Calculated properties

With SevenNet-0 (machine-learned potential), we obtain for MnCoLiAu₆ (space group Cm, No. 8) a GH of 18.71 GPa, an E_VRH of 53.33 GPa, a Poisson's ratio νH in the Hill approximation of 0.425, a longitudinal sound velocity vl (polycrystalline) of 3.145 km/s, a S-wave velocity of the polycrystalline material of 1.135 km/s and a Debye temperature from elastic wave velocities of 150.6 K.

With DFT (PBEsol), we obtain for Ta₃Fe₅ (space group Cmmm, No. 65) a volume per atom of 12.9 Å³/atom.

With r2SCAN+D3(BJ), we obtain for Hf₃Br₂Cl₄ (space group P3m1, No. 156) (-0.75% isotropic strain within the (0001) plane) an electron effective mass of 0.58 m0.

Calculations on SnSi₂O₆ (space group C222, No. 21) with rigid-ion Morse (force field) yield a volume per atom of 16.8 Å³/atom.

With HSE06 hybrid DFT, we obtain for SnGePb4 (space group Cm) a calculated band gap Eg of 0.00 eV.

Calculations on KAg3CdC6N6 (space group P312) with MACE-MPA-0 (machine-learned potential) (remark: doubtful: it relaxed to a cell whose proportions differ from the given one's by over 8%) yield a GH of 6.83 GPa, an E_VRH of 18.86 GPa, an elastic tensor component C11 of 25.25 GPa, an elastic tensor component C12 of 15.87 GPa, an elastic tensor component C13 of 36.66 GPa and an elastic tensor component C33 of 104.0 GPa.

With r2SCAN+D3(BJ), we obtain for α-N (space group Pa-3, No. 205) (+1.5% shear, axes [001] and [110]) an electron effective mass of 1.76 m0.

Calculations on BaZrPd₂Sb₂ (space group P-3m1, No. 164) (-3% isotropic strain within the (0001) plane) with MACE-MPA-0 (machine-learned potential) yield a strain-induced change in total energy of 21.08 meV/atom and an average in-plane normal stress (+ tensile, − compressive) of -4.550 GPa.